Simulation summary

Compound; Symmetry; Theory; Remark; Theoretical E_gap [eV]
Si₅Se₇; C2/m; HSE06; doubtful: it relaxed to a cell whose proportions differ from the given one's by over 8%; 0.00